Calculated properties

orthorhombic lutetium molybdate, Mg_Lu | r²SCAN with HSE06 band edges | unpaired-spin count for q = +1 0.00 | unpaired-spin count for q = 0 1 | unpaired-spin count for q = -1 0.00